Computed values

| compound | symmetry | case | theory | remark | result |
|---|---|---|---|---|---|
| an O vacancy with added H near the interface of Al2O3 on 4H-SiC(0001) | - | 0.8 Å into the amorphous Al2O3 from interface 1, the Si face, (0001), of 4H-SiC against Al2O3 | HSE06 | one site in one model; a lower structure may be missing; the passivant doesn't stay bonded at the defect; not checked against measurements | binding energy with respect to atomic H (positive = exothermic binding), q = +2 → +2 2.34 eV; binding energy of H relative to the gas-phase atom (Fermi energy at the valence-band maximum of 4H-SiC, positive if favourable) 3.23 eV |
| ordered Mg0.5Zn0.5Se | P-4m2 | P replacing Se (P(Se)), atomically ordered alloy | DD-RSH-CAM | - | nearest-neighbour P–Se distance, charge state +3 2.29 Å; P displacement from the ideal lattice site, charge state +3 1.91 Å; nearest-neighbour P–Se distance, charge state +2 2.26 Å; P displacement from the ideal lattice site, charge state +2 1.20 Å; nearest-neighbour P–Se distance, charge state +1 2.37 Å; P displacement from the ideal lattice site, charge state +1 0.69 Å |
| hafnon (hafnium(IV) silicate) | - | Al replacing Si adjacent to F replacing O (Al(Si)–F(O)), charge -1, spin 1/2, about Cs symmetry, nucleus: F with 1 Al at 1.74 Å and 2 Hf at 2.23 to 2.35 Å, part of the defect, 2.23 Å from the atom with the most spin | HSE06 | this charge is never the stable one | net spin within the atom's Voronoi cell 0.046 electrons; spin-up minus spin-down p occupation in the atom's PAW sphere 0.005 electrons |
| Pt substituting for one Ni atom in the outermost layer of the ferromagnetic Ni(111) surface | - | - | BEEF-vdW on rescaled rev-vdW-DF2 geometries | the same calculation in rev-vdW-DF2 missed its lab check on pure metals | Pt-on-Ni substitutional formation energy E_form with chemical potentials from the elemental solids (Ni ferromagnetic) -0.52 eV; solute segregation energy (zero at the corresponding site 4.0 Å deep, negative where this site is more stable) -0.40 eV |
| (110) MgF2 surface | - | reaction Mg(OH)* + F* + H2O(g) → Mg(OH)2* + HF(g) at a top Mg atom (originally bonded to 5 F), 1.58 nm² surface cell | r2SCAN+rVV10 | not checked against measurements | reaction energy of the ligand's uptake 0.61 eV |
| clean InP(110) | - | surface In atom (bonded to 3 P, and to N of the adsorbate; 0.1 Å below the adsorbate-free surface's top heavy atom) beside the adsorbed product of the step NH3 → NH2* + H* (NH3 dissociates at a bond to H), surface concentration Γ = 0.68 nm⁻² | r2SCAN on r2SCAN+rVV10 geometries | the product may have lower forms | net Bader charge of the indium atom in the ground state 1.13 e; Bader charge on In in the core-hole state, including the charge of the hole 1.34 e |
| DMATMS adsorption on bare GaP(110) | - | intact molecule, surface coverage 0.80 nm^-2 | r2SCAN+rVV10 | this method missed its lab check | adsorption energy (negative if bound) -1.11 eV |
| polar orthorhombic (Pca21) ZrO2 with Sc on 12.5% of the cation sites and Mo on 6.25% of the cation sites | - | stress-free, one quasi-random Zr26Sc4Mo2O64 cell | PBEsol | not checked against measurements; uncertain, as one strain is very soft | bulk modulus (Voigt–Reuss–Hill average) 177 GPa; Hill shear modulus, G_H 92 GPa |
| TiTaN2 | I4_1/amd | Mg replacing Ta (Mg(Ta)), atomically ordered alloy | optB86b-vdW on r2SCAN geometries | not checked against measurements | Mg impurity formation energy, referenced to bulk Mg and bulk Ta -0.56 eV |
| reaction TiF2* → TiF* + F* on Al-terminated γ-TiAl(110) precovered with 17.5 Al per nm² | - | surface cell area 1.37 nm² | RPBE//rev-vdW-DF2 | this method puts whole depositions too far uphill | energy change of the surface reaction, each species adsorbed on its own 0.07 eV |
| first transition state in the aqueous cleavage of the B-O bond of B(OH)2-OSi(OH)3 (a cluster model of borosilicate glass) by F⁻ | - | 2 further explicit waters, etchant at 1 mol/L, associative path; at this point: B-F forms | ωB97M-V/SMD//B3LYP-D4 | - | B-O Wiberg bond order (bond to the leaving group) 0.89; intrinsic atomic orbital partial charge on the central boron atom 0.93 e; leaving O atom charge (IAO) -0.90 e; Wiberg index of the developing B···F bond 0.23 |
| amorphous In-Ga-Zn oxide (In:Ga:Zn = 1:4:1) | - | Ga atom (with a share of the trapped electrons; neighbours O at 1.91, 1.98 and 2.02 Å; nearest metal Ga at 2.65 Å; 1.55 Å from the defect) at an O vacancy holding one H (charge -1; as H on metal; the missing O was bonded to 2 Ga and 1 Zn; nearest metals Ga at 1.5 Å, Ga at 1.5 Å, Zn at 2.1 Å, Zn at 3.5 Å and Zn at 3.6 Å) | LAK ΔSCF on r2SCAN geometries | not checked against measurements; a learned potential made the glass; metals trap two of the electrons, and in HSE06 such forms are almost never as stable as charge +1; without the cell's charged background, about 0.2 eV higher per unit of positive charge | Ga 2p binding energy relative to the average for gallium in the defect-free film -0.52 eV |
| amorphous 5:1:3 indium-gallium-zinc oxide | - | In atom (neighbours O at 2.04, 2.09, 2.10, 2.15 and 2.15 Å; nearest metal In at 3.08 Å; 2.69 Å from the defect) at an O vacancy with one H 2.3 Å away (charge 0; as H on metal; the missing O was bonded to 3 In and 1 Zn; the metals nearest to the vacant site are In at 1.9 Å, In at 2.0 Å, In at 2.7 Å, Zn at 2.7 Å and In at 3.4 Å) | HSE06 on r2SCAN geometries | not checked against measurements; a learned potential made the glass; the structure isn't a minimum in HSE06; this method's Ga and In couplings were 30 to 70% too small in two measured radicals; the isotropic part lacks core polarization; this form is never the stable one in HSE06 | Fermi contact term for ¹¹⁵In -27.4 MHz; A_min(¹¹⁵In) (hyperfine principal value of smallest magnitude) -23.8 MHz; principal value of A(¹¹⁵In) with the second-largest magnitude -28.8 MHz; strongest principal hyperfine coupling to the indium-115 nucleus -29.7 MHz |
| hydrogen-passivated Si(100)-2×1 surface with one H bonded to each dimer Si atom | - | reaction Si-H* + InCp → Si-In* + CpH (ligand exchange on a hydrogen-ended surface), 1.18 nm² supercell | transition-state theory on rev-vdW-DF2//r2SCAN+rVV10 | not checked against measurements | log10(r/s⁻¹) per free site from the gas at 1 Torr and 100 °C -8.1; log10(r/s⁻¹) per free site from the gas at 1 Torr and 200 °C -5.9; log10(r/s⁻¹) per free site from the gas at 1 Torr and 300 °C -4.5; log10(r/s⁻¹) per free site from the gas at 1 Torr and 400 °C -3.4; log10(k_f/s⁻¹) at 100 °C starting from the adsorbed pre-reaction complex -1.1; log10(k_f/s⁻¹) at 200 °C starting from the adsorbed pre-reaction complex 1.8 |
| a-InGaO (In:Ga = 2:1) | - | Ga atom (bonded to 4 O; 3.46 Å from the defect) at an O vacancy holding two H (charge +2; as one H on metal and a hydroxyl; the missing O was bonded to 1 In and 2 Ga; nearest metals Ga at 2.0 Å, Ga at 2.1 Å, In at 2.4 Å, In at 3.0 Å and Ga at 3.7 Å) | HSE06 on r2SCAN geometries | such values missed their lab check; a learned potential made the glass | ⁷¹Ga NMR quadrupolar coupling parameter C_Q -18.5 MHz |
| glassy GeS2 | - | one CH4 molecule | transition-state theory on r2SCAN+rVV10 | not checked against measurements; a learned potential made the glass; uncertain by an order of magnitude or more; a real film may be far more permeable; in some cells the top is approximate, as no saddle converged, or what the saddle joins is unconfirmed, or the barrier is only a lower bound for its path, or one of the path's saddles is unconfirmed, so the barrier may be too low | dilute-gas permeability at 25 °C (log10 of the value in mol/(m s Pa), median of 5 cells) -25.5; dilute-gas permeability at 200 °C (log10 of the value in mol/(m s Pa), median of 5 cells) -21.3; dilute-gas permeability at 400 °C (log10 of the value in mol/(m s Pa), median of 5 cells) -19.1 |